Calculated properties

When an In atom (bonded to 6 O; 2.70 Å from the defect) at an O vacancy (charge +2; the missing O was bonded to 3 In and 1 Zn; nearest metals In at 2.1 Å, Zn at 2.1 Å, In at 2.3 Å, In at 2.7 Å and In at 3.3 Å) in a-InGaZnO (In:Ga:Zn = 2:1:2) is calculated with LAK on r²SCAN geometries (remark: such values missed their lab check, which had only other elements; a learned potential made the glass), the quadrupole coupling constant C_Q of ¹¹⁵In is -254 MHz.
We ran LAK on r²SCAN geometries on an In atom (bonded to 5 O at 2.08 to 2.24 Å) in amorphous oxide of In and Zn in the atomic ratio 1:1 (quenched structure 3, no defects) (remark: such values missed their lab check, which had only other elements; a learned potential made the glass) and found that its quadrupole coupling constant C_Q of ¹¹⁵In is 292 MHz.
We ran LAK on r²SCAN geometries on an In atom (bonded to 6 O; 2.56 Å from the defect) at interstitial H (charge -1; as a hydroxyl; nearest metals In at 2.6 Å, In at 2.7 Å, In at 2.9 Å, Ga at 3.1 Å and In at 3.3 Å) in amorphous InGaZnO4 of low density (5.53 g/cm³) (remark: such values missed their lab check, which had only other elements; a learned potential made the glass; metals trap two of the electrons, and in HSE06 such forms are almost never as stable as charge +1) and found that its quadrupole coupling constant C_Q of ¹¹⁵In is -155 MHz.
When an In atom (neighbours O at 2.15, 2.16, 2.17, 2.30 and 2.31 Å; H at 1.85 Å; nearest metal Ga at 3.12 Å; 1.85 Å from the defect) at an O vacancy holding two H (charge 0; as two H on metals; the missing O was bonded to 4 In; nearest metals In at 2.1 Å, In at 2.2 Å, In at 2.6 Å, In at 2.6 Å and In at 3.3 Å) in a-InGaZnO (In:Ga:Zn = 4:2:3) is calculated with LAK on r²SCAN geometries (remark: such values missed their lab check, which had only other elements; a learned potential made the glass; the sign means little, as η is near 1), the quadrupole coupling constant C_Q of ¹¹⁵In is -222 MHz and the quadrupolar asymmetry parameter η_Q is 0.94.
We ran HSE06 on r²SCAN geometries on an In atom (neighbours O at 2.07, 2.14, 2.23, 2.25 and 2.30 Å; H at 1.77 Å; nearest metal In at 3.00 Å; 1.77 Å from the defect) at interstitial H (charge -1; as H on metal; nearest metals In at 1.8 Å, In at 2.2 Å, In at 2.5 Å, In at 3.0 Å and In at 3.1 Å) in amorphous In-Ga oxide (In:Ga = 3:1) (remark: such values missed their lab check, which had only other elements; a learned potential made the glass; usually not the lowest form at this charge) and found that its quadrupole coupling constant C_Q of ¹¹⁵In is -345 MHz and its quadrupolar asymmetry parameter η_Q is 0.49.
We ran HSE06 on r²SCAN geometries on an In atom (bonded to 6 O at 2.11 to 2.27 Å) in In2O3 in the amorphous state (quenched structure 1, no defects) (remark: such values missed their lab check, which had only other elements; a learned potential made the glass) and found that its quadrupole coupling constant C_Q of ¹¹⁵In is -73 MHz.
When an In atom (bonded to 5 O; 3.03 Å from the defect) at interstitial H (charge -1; as a hydroxyl; nearest metals Zn at 2.4 Å, Ga at 2.5 Å, In at 2.5 Å, In at 3.0 Å and Ga at 3.2 Å) in a-InGaZnO (In:Ga:Zn = 2:2:1) is calculated with HSE06 on r²SCAN geometries (remark: such values missed their lab check, which had only other elements; a learned potential made the glass; it may ionize in a larger cell; metals trap two of the electrons, and in HSE06 such forms are almost never as stable as charge +1; the sign means little, as η is near 1), the quadrupole coupling constant C_Q of ¹¹⁵In is -122 MHz.
When an In atom (bonded to 5 O; to 6 O without the defect; 2.40 Å from the defect) at an O vacancy (charge +2; the missing O was bonded to 2 In and 1 Ga; nearest metals In at 2.3 Å, In at 2.4 Å, Ga at 2.6 Å, Zn at 3.4 Å and Ga at 3.5 Å) in a-InGaZnO (In:Ga:Zn = 3:1:2) is calculated with LAK on r²SCAN geometries (remark: such values missed their lab check, which had only other elements; a learned potential made the glass), the quadrupole coupling constant C_Q of ¹¹⁵In is -175 MHz.
When an In atom (bonded to 5 O; 2.47 Å from the defect) at an O vacancy (charge 0; the missing O was bonded to 2 In and 2 Zn; nearest metals Zn at 1.7 Å, In at 1.8 Å, In at 2.5 Å, Zn at 2.6 Å and Zn at 3.5 Å) in amorphous In-Ga-Zn oxide (In:Ga:Zn = 1:1:2) is calculated with HSE06 on r²SCAN geometries (remark: such values missed their lab check, which had only other elements; a learned potential made the glass), the quadrupole coupling constant C_Q of ¹¹⁵In is 226 MHz.
When an In atom (bonded to 6 O; 3.69 Å from the defect) at interstitial H (charge +1; as a hydroxyl; nearest metals In at 2.6 Å, Ga at 2.8 Å, In at 2.8 Å, Ga at 3.0 Å and Ga at 3.0 Å) in amorphous oxide of In and Ga in the atomic ratio 1:1 is calculated with LAK on r²SCAN geometries (remark: such values missed their lab check, which had only other elements; a learned potential made the glass), the quadrupole coupling constant C_Q of ¹¹⁵In is -217 MHz.
When an In atom (neighbours O at 2.10, 2.11, 2.16, 2.17 and 2.22 Å; nearest metal In at 3.15 Å; 2.14 Å from the defect) at an O vacancy (charge +2; the missing O was bonded to 4 In; nearest metals In at 2.1 Å, In at 2.5 Å, In at 2.6 Å, In at 2.7 Å and Zn at 3.6 Å) in a-InGaZnO (In:Ga:Zn = 2:1:1) is calculated with HSE06 on r²SCAN geometries (remark: such values missed their lab check, which had only other elements; a learned potential made the glass), the quadrupole coupling constant C_Q of ¹¹⁵In is 234 MHz and the quadrupolar asymmetry parameter η_Q is 0.85.
When an In atom (bonded to 6 O; 3.76 Å from the defect) at an O vacancy holding one H (charge +1; as H on metal; the missing O was bonded to 3 Ga; nearest metals Ga at 1.9 Å, Ga at 2.3 Å, Ga at 2.3 Å, Zn at 2.5 Å and Ga at 3.4 Å) in a-InGaZnO (In:Ga:Zn = 1:2:1) is calculated with r2SCAN meta-GGA (remark: such values missed their lab check, which had only other elements; a learned potential made the glass), the quadrupole coupling constant C_Q of ¹¹⁵In is 201 MHz and the quadrupolar asymmetry parameter η_Q is 0.38.